First-principles data

MgZrSb (P4/nmm, #129) was studied in r²SCAN, where its states at the Fermi level equals 0.24 per eV per atom.

Nb₃V₃Pt₂ (Pmm2, #25) was studied in r²SCAN, where its states at the Fermi level equals 0.77 per eV per atom.

Y₄CO (P2/m, #10) was studied in r²SCAN+rVV10, where its states at the Fermi level equals 0.66 per eV per atom.

Pd₂InGa₅ (Immm, #71) was studied in r²SCAN, where its states at the Fermi level equals 0.33 per eV per atom.

Zr₆Rh₅Zn (Immm, #71) was studied in r²SCAN, where its states at the Fermi level equals 0.66 per eV per atom.

SrFeZnGa₂ (P4/mmm, #123) was studied in r²SCAN, where its states at the Fermi level equals 0.12 per eV per atom.

Sr₂Au₄In₂Al (I4/mmm, #139) was studied in r²SCAN, where its states at the Fermi level equals 0.36 per eV per atom.

Ho₂Co₃Ge₅ (C2/c, #15) was studied in r²SCAN, where its states at the Fermi level equals 0.41 per eV per atom.

Mg₂PtCu (I-4m2, #119) was studied in r²SCAN, where its states at the Fermi level equals 0.33 per eV per atom.

Within r²SCAN, Ta₄WC₅ (R-3m, #166) is found to have a states at the Fermi level of 0.35 per eV per atom.

Within r²SCAN, La₃RuPt (Pnma, #62) is found to have a states at the Fermi level of 0.69 per eV per atom.

Hf3PdAl3Si2 (P-62m) was studied in r²SCAN, where its states at the Fermi level equals 0.61 per eV per atom.

Pd3Ge2 (Cmcm) was studied in r²SCAN, where its states at the Fermi level equals 0.29 per eV per atom.

Within r²SCAN+rVV10, SrNiSb (P63/mmc) is found to have a states at the Fermi level of 0.71 per eV per atom.

Within r²SCAN, Mg₂Rh (P-62m, #189) is found to have a states at the Fermi level of 0.32 per eV per atom.

Within r²SCAN, Ca₃Cu₇Ge₄ (Imm2, #44) is found to have a states at the Fermi level of 0.27 per eV per atom.

Within r²SCAN, Ca₅PdIn₄ (P4/mmm, #123) is found to have a states at the Fermi level of 0.47 per eV per atom.

Within r²SCAN, Li₅Tl₂ (R-3m, #166) is found to have a states at the Fermi level of 0.33 per eV per atom.

Within r²SCAN, YNb6Sn6 (Immm) is found to have a states at the Fermi level of 0.25 per eV per atom.

Within r²SCAN, Mg₂Ag₂Ga (Cmc2₁, #36) is found to have a states at the Fermi level of 0.24 per eV per atom.

Within r²SCAN+rVV10, YAuGeTe3 (Cmcm) is found to have a states at the Fermi level of 0.12 per eV per atom.

Within r²SCAN, SrNi5P3 (Cmcm) is found to have a states at the Fermi level of 0.49 per eV per atom.

Ti2Pt3Si4 (Cmce) was studied in r²SCAN, where its states at the Fermi level equals 0.44 per eV per atom.

Within r²SCAN, LaY3Ag4 (P4/mmm) is found to have a states at the Fermi level of 0.65 per eV per atom.